Simulation summary

We ran optB88-vdW on a neutral N vacancy (site 1 of 6) in In2Ga3AlN6 in #156 (48-site supercell, all Δμ = 0 relative to the elemental phases) (remark: doubtful: it includes the strain energy of another functional's geometry) and found that its defect formation energy is 2.86 eV.
When Hg in #194 is calculated with DFT-PBEsol (remark: doubtful), the lattice constant a is 3.195 Å, the mean distance to the nearest neighbour is 3.195 Å and the shortest distance between two atoms is 3.195 Å.
When Fe substituting for Ti (site 1 of 2) in BaSrTi2O6 in #25 (on 1 of 8 sublattice sites) is calculated with DFT-PBEsol (remark: doubtful: the cell isn't fully relaxed), the substitution energy is 6.46 eV.
We ran PBE+D3(BJ) on an atomically thin sheet of Bi2Sb2SeTe5 in #8 (number of layers: 1) and found that its cleavage energy is 0.45 J/m2.
We ran PBE+D4 on C substituting for N (site 4 of 6) in Al3B4N6P in #44 (x_C = 16.7%) and found that its density of states within about 0.4 eV of the Fermi level is 0.133 states/eV per atom.
We ran SevenNet-0 (machine-learned potential) on a neutral O vacancy (site 2 of 4) in Mg5ZnO6 in #187 (36-site supercell, all Δμ = 0 relative to the elemental phases) and found that its defect formation energy is 6.38 eV.
When a sheet of BN in P-6m2 (2 layers) is calculated with HSE06@PBE (remark: doubtful), the electron affinity is 0.96 eV. Measurements on BN (cubic, F-43m) find an electron affinity of -0.3 eV.
When an atomically thin sheet of Ge4TeSe3 is calculated with hybrid DFT (HSE06), the ionization energy is 4.73 eV.
When a (010) slab of WMoGeSi3 in #38 (6.9 Å slab) is calculated with DFT-PBE, the work function is 4.30 eV.
We ran DFT-PBE on TiMoSi4 in F222 and found that its volume is 13.9 Å³/atom.
When B substituting for Si in Mg2SnSiO6 in R3 (1 in 4) is calculated with DFT-PBEsol (remark: doubtful: it includes the strain energy of another functional's geometry), the substitution energy is 4.40 eV.
When a neutral interstitial Kr atom in α-FeF3 (supercell of 32 atoms) is calculated with DFT (r2SCAN) (remark: not the ground state; doubtful), the net spin moment of the cell is 40 μB and the largest spin moment on one atom is 4.322 μB.
We ran revPBE on Cd3Zn3Se3TeS2 in #8 and found that its mean electron mass is 0.09 m_e.
We ran DFT-PBEsol on a (001) slab of MgAl in #227 (10.6 Å slab) (remark: doubtful) and found that its density of states within about 0.2 eV of the Fermi level is 0.478 states/eV per atom.
When MgGe3O4 in #38 is calculated with rVV10, the mean electron mass is 0.45 m_e.
When the (11-20) surface of CoFe in R-3m (5.1 Å film) is calculated with DFT (LDA), the work function is 3.76 eV.